DFT results

Task: estimate the r2SCAN on HSE06 geometries result for a tellurium–sulfur defect pair (Te_Si–S_Si) in Si-I (charge +1, spin 1/2, about Cs symmetry, nucleus: Si with 4 Si at 2.35 to 2.36 Å, 3.85 Å from the atom with the most spin, mean of 2 alike) (remark: probably depends on the cell's size; sensitive to the k-mesh).
Answer: site spin magnetisation (Voronoi-cell integration) 0.009 electrons

Task: estimate the r2SCAN on HSE06 geometries result for a fluorine–calcium defect pair (F_O–Ca_Y) in cubic Y2O3 (space group No. 206) (charge +1, spin 1/2, on the Y site with 6 O at a mean 2.28 Å, about C1 symmetry, nucleus: O with 4 Y at 2.24 to 2.34 Å, 2.84 Å from the atom with the most spin).
Answer: site spin magnetisation (Voronoi-cell integration) 0.096 electrons

Task: estimate the PBEsol on HSE06 geometries result for a hafnium–hafnium defect pair (Hf_Si–Hf_Si) in α-quartz SiO2 (charge +1, spin 1/2, about C1 symmetry, nucleus: Hf with 4 O at 1.90 to 2.08 Å, part of the defect, 2.08 Å from the atom with the most spin).
Answer: site spin magnetisation (Voronoi-cell integration) -0.004 electrons

Task: estimate the HSE06 hybrid DFT result for C on Si's site next to Ti on Si's site in beta-Si3N4 (space group P63/m) (charge +1, spin 1/2, about C1 symmetry, nucleus: Si with 4 N at 1.72 to 1.73 Å, 1.72 Å from the atom with the most spin, the higher in isotropic coupling's size of 2 such).
Answer: site spin magnetisation (Voronoi-cell integration) 0.008 electrons, integrated s spin density inside the atomic PAW sphere -0.004 electrons, net p-electron spin within the atom's projector augmented-wave sphere -0.006 electrons and d-projected spin magnetization within the atom's PAW sphere 0.009 electrons

Task: estimate the r2SCAN on HSE06 geometries result for F on O's site next to Hf on Al's site in α-Al2O3 (space group R-3c) (charge +1, spin 1/2, about C1 symmetry, nucleus: Al with 5 O at 1.77 to 2.03 Å, 2.8 Å from the atom with the most spin).
Answer: site spin magnetisation (Voronoi-cell integration) 0.131 electrons

Task: estimate the r2SCAN on HSE06 geometries result for an yttrium–titanium defect pair (Y_Al–Ti_Al) in w-AlN (charge 0, spin 1/2, about Cs symmetry, nucleus: Y with 5 N at 2.16 to 2.90 Å, part of the defect, 3.14 Å from the atom with the most spin).
Answer: site spin magnetisation (Voronoi-cell integration) 0.035 electrons

Task: estimate the r2SCAN on HSE06 geometries result for F on O's site next to Lu on Hf's site in monoclinic HfO2 (space group P21/c) (charge -1, spin 1/2, on the O site with 3 Hf at a mean 2.08 Å, about C1 symmetry, nucleus: Lu with 6 O at 2.14 to 2.32 Å and 1 F at 2.23 Å, part of the defect, 4.22 Å from the atom with the most spin).
Answer: site spin magnetisation (Voronoi-cell integration) 0.000 electrons

Task: estimate the PBEsol on HSE06 geometries result for a magnesium-for-silicon substitution in β-SiC (3C polytype, charge +1, spin 3/2, about Td symmetry, nucleus: Si with 4 C at 1.88 to 1.89 Å, 3.58 Å from the atom with the most spin, mean of 6 alike).
Answer: site spin magnetisation (Voronoi-cell integration) 0.000 electrons

Task: estimate the HSE06 hybrid DFT result for a strontium–chlorine defect pair (Sr_Zr–Cl_O) in monoclinic ZrO2 (space group No. 14) (charge -2, spin 1/2, on the O site with 3 Zr at a mean 2.09 Å, about C1 symmetry, nucleus: Zr with 6 O at 2.03 to 2.30 Å and 1 Cl at 2.49 Å, with the most spin).
Answer: site spin magnetisation (Voronoi-cell integration) 0.399 electrons, integrated s spin density inside the atomic PAW sphere 0.030 electrons, d-projected spin magnetization within the atom's PAW sphere 0.291 electrons and f-electron spin density integrated over the atomic PAW sphere 0.001 electrons

Q: What does DD-PBE0 on HSE06 geometries give for an oxygen–nitrogen defect pair (O_P–N_P) in zinc-blende GaP (space group No. 216) (charge 0, spin 1/2, about Cs symmetry, nucleus: Ga with 1 N at 2.02 Å and 3 P at 2.38 to 2.40 Å, 3.35 Å from the atom with the most spin)?
A: The site spin magnetisation (Voronoi-cell integration) is 0.017 electrons.

Task: estimate the PBEsol on HSE06 geometries result for a vacancy–phosphorus defect pair (Vac_In–P_In) in zinc-blende InP (space group No. 216) (charge 0, spin 1/2, about Cs symmetry, nucleus: P with 3 In at 2.51 to 2.53 Å, 3.92 Å from the atom with the most spin, mean of 2 alike) (remark: a lower, rearranged state exists).
Answer: site spin magnetisation (Voronoi-cell integration) 0.039 electrons

Task: estimate the r2SCAN on HSE06 geometries result for a nitrogen–gallium defect pair (N_O–Ga_Mg) in MgO (space group No. 225) (charge +1, spin 1/2, about C2v symmetry, nucleus: Mg with 5 O at 2.04 to 2.13 Å and 1 N at 2.17 Å, 2.17 Å from the atom with the most spin, mean of 4 alike).
Answer: site spin magnetisation (Voronoi-cell integration) 0.013 electrons